{"compound": "amorphous InGaZnO4", "system": "O atom (bonded to 1 In and 2 Ga; 3.85 Å from the defect) at an O vacancy (charge 0; the missing O was bonded to 1 In, 1 Ga and 2 Zn; nearest metals In at 1.7 Å, Ga at 1.7 Å, Zn at 2.4 Å, Zn at 2.8 Å and In at 3.6 Å)", "method": "LAK on r²SCAN geometries", "remark": "such values missed their lab check; a learned potential made the glass", "¹⁷O NMR quadrupolar coupling parameter C_Q [MHz]": 4.56}